DFT results

| compound | case | theory | remark | specific resistance added to the clean boundary's [fΩ m²] | specific resistance [fΩ m²] | mean electron reflection probability [%] | Landauer conductance per area [×10¹⁵ S/m²] |
|---|---|---|---|---|---|---|---|
| P at the Si site of the Σ9 (221) symmetric tilt grain boundary about [1-10] in fluorite CoSi2 | solute concentration per unit boundary area: 0.79 nm⁻² | r²SCAN + Landauer transport | this method missed its lab check on pure metals' clean boundaries; may not be converged | -0.1 | 1.89 | 60.5 | 0.3210 |